Q: What does DFT-PBEsol give for an Al substitutional on Si (Al_Si) in ordered Ge0.75Si0.25O2 in C2/m (sublattice concentration 1/4)?
A: The substitution energy is 1.0 eV.

Task: estimate the PET-OMat-S (machine-learned potential) result for a Si substitutional on As (Si_As) (site 4 of 5) in ordered Ga0.6Al0.4As in Cm (sublattice concentration 1/15).
Answer: substitution energy 1.3 eV

Task: estimate the DFT-PBEsol result for an As substitutional on Si (As_Si) (next to 6 Ni and 3 Pt) in NiPtSi (nickel platinum silicide) in P31m (sublattice concentration 1/9).
Answer: substitution energy 1.2 eV

Task: estimate the PBE+D3 result for an Al substitutional on Ge (Al_Ge) in Si2GeO6 in C2 (sublattice concentration 1/4) (remark: doubtful: it includes the strain energy of another functional's geometry).
Answer: substitution energy -1.5 eV

Task: estimate the DFT (LDA) result for a Ta substitutional on Mo (Ta_Mo) in ordered W0.5Mo0.5Se2 in P-6m2 (sublattice concentration 1/4).
Answer: substitution energy -0.3 eV

Q: What does PBE+D3(BJ) give for an As substitutional on Te (As_Te) (site 2 of 2) in Ga3InTe2S2 in P3m1 (sublattice concentration 1/8) (remark: doubtful)?
A: The substitution energy is 0.9 eV.

Q: What does DFT-PBEsol give for a substitutional Co atom (Co_Ru) in face-centered cubic Ru (sublattice concentration 1/27)?
A: The substitution energy is 0.3 eV.

Task: estimate the LAK result for As substituting for Si in Sn3Ge2Si in P3m1 (1 in 4) (remark: doubtful: it includes the strain energy of another functional's geometry).
Answer: substitution energy -0.1 eV

Task: estimate the PBE+D3(BJ) result for P substituting for S (site 2 of 8) in Ta2WMoS8 in P1 (1 in 16).
Answer: substitution energy 2.2 eV

Q: What does r2SCAN+D3(BJ) give for a Pd substitutional on Au (Pd_Au) (next to 2 Ag and 10 Au) in AgAu7 intermetallic in Fm-3m (sublattice concentration 1/28) (remark: doubtful: it includes the strain energy of another functional's geometry)?
A: The substitution energy is -0.3 eV.

Task: estimate the DFT (LDA) result for As substituting for Ge (site 1 of 5) in Si6CGe5 in P3m1 (1 in 15) (remark: doubtful: it includes the strain energy of another functional's geometry).
Answer: substitution energy 0.3 eV

Q: What does DFT-r2SCAN give for a Mo substitutional on Cr (Mo_Cr) in TiCrC2 (titanium chromium carbide) in R-3m (sublattice concentration 1/7)?
A: The substitution energy is -0.5 eV.

Task: estimate the rVV10 result for an I substitutional on S (I_S) in ordered GeS0.5Se0.5 in Pmn21 (sublattice concentration 1/8).
Answer: substitution energy 0.9 eV

Q: What does DFT-r2SCAN give for a Sn substitutional on Ti (Sn_Ti) (site 2 of 3) in ordered Hf0.25Ti0.75O2 in P2 (sublattice concentration 1/6) (remark: doubtful)?
A: The substitution energy is 4.5 eV.

Q: What does PET-OMat-S (machine-learned potential) give for an Ag substitutional on Mg (Ag_Mg) in tetragonal MgF2 (-2.4% biaxial strain in the (001) plane, 1/8 doping)?
A: The substitution energy is 7.8 eV.

Q: What does DFT-r2SCAN give for an As substitutional on Si (As_Si) in tr3-CaSi2 (sublattice concentration 1/32)?
A: The substitution energy is -0.2 eV.

Task: estimate the SevenNet-l3i5 (machine-learned potential) result for a Cl substitutional on O (Cl_O) (6-fold site) in Sr2HfZrO6 (strontium hafnium zirconium oxide) in I4/m (sublattice concentration 1/24).
Answer: substitution energy 3.9 eV

Task: estimate the DFT-r2SCAN result for a Ge substitutional on P (Ge_P) (next to 1 Al and 3 Ga) in AlGa2P2Sb in P3m1 (sublattice concentration 1/8) (remark: doubtful: it includes the strain energy of another functional's geometry).
Answer: substitution energy 1.1 eV

Q: What does vdW-DF-C09 give for Sb substituting for Mo (site 2 of 2) in ZrNbMo2S8 in P3m1 (1 in 6) (remark: doubtful: it includes the strain energy of another functional's geometry)?
A: The substitution energy is 4.2 eV.

Q: What does PET-MAD-S 1.6 (machine-learned potential) give for a S substitutional on N (S_N) in MoN (molybdenum nitride) in P63/mmc (sublattice concentration 1/16)?
A: The substitution energy is 1.5 eV.

Task: estimate the MACE-MPA-0+D3(BJ) (machine-learned potential) result for a S substitutional on Te (S_Te) (next to 2 Bi and 1 Sb) in BiSc2SbSe4Te2 in P1 (sublattice concentration 1/6).
Answer: substitution energy -0.4 eV

Task: estimate the DFT-PBE result for a Cu substitutional on Zn (Cu_Zn) (6-fold site) in SnZn2SiO6 in R3 (sublattice concentration 1/8).
Answer: substitution energy 2.4 eV

Task: estimate the DFT-PBE result for a Sn substitutional on Al (Sn_Al) (site 1 of 3) in Al6P2NAs3 in P31m (sublattice concentration 1/18).
Answer: substitution energy 2.3 eV

Task: estimate the r2SCAN+D3(BJ) result for a Sn substitutional on Ge (Sn_Ge) in antifluorite Mg2Ge in Fm-3m (sublattice concentration 1/16) (remark: doubtful: it includes the strain energy of another functional's geometry).
Answer: substitution energy 0.5 eV